Computed values

According to SevenNet-0 (machine-learned potential), RbIn2TlSe4 (P-6m2) (-2% biaxial strain in the (10-10) plane) has a volume per atom of 28.6 Å3/atom.
According to rVV10, In2Si4O11 (P-1) has a volume per atom of 15.1 Å3/atom.
At the rVV10 level, ordered SnS0.5Se1.5 (Pmn2_1) shows a volume per atom of 26.3 Å3/atom.
At the MACE-MPA-0+D3(BJ) (machine-learned potential) level, LiCl3 (R-3m) shows a volume per atom of 22.7 Å3/atom.
At the GGA-PBEsol level, ordered Mg0.5Cd0.5Se (Cm) (under an applied pressure of 1 GPa) shows a volume per atom of 26.6 Å3/atom.
According to SG4, dimolybdenum carbide (Mo2C) (P-3m1) has a volume per atom of 12.3 Å3/atom.
According to r2SCAN meta-GGA, BaCd3Se4 (P63/mmc) has a volume per atom of 25.7 Å3/atom.
At the PET-OMAD-S+D3(BJ) (machine-learned potential) level, YZnAsS (R-3m) shows a volume per atom of 20.5 Å3/atom.
According to AM05, Ni3AuSn2 (P-3m1) has a volume per atom of 14.5 Å3/atom.
At the GGA-PBEsol level, Ir4Cd4AlB (C2/m) shows a volume per atom of 16.3 Å3/atom.
At the GGA-PBEsol level, ZnO (P63mc) shows a volume per atom of 11.8 Å3/atom.
According to CHGNet 0.3.0 (machine-learned potential), CaVO2 (R-3m) (remark: not the ground state) has a volume per atom of 12.4 Å3/atom.
At the DFT-LDA level, SnB2TiS6 (R-3) (-0.5% equibiaxial strain in (0001)) shows a volume per atom of 18.7 Å3/atom.
According to rMS-RPBEl, Rb2AgIrCl6 (I4/m) has a volume per atom of 28.5 Å3/atom.
At the DFT-LDA level, Rb2LiScF6 (Fm-3m) shows a volume per atom of 13.2 Å3/atom.
At the HSE06 hybrid DFT level, BaGa3Cd (I4mm) shows a volume per atom of 24.3 Å3/atom.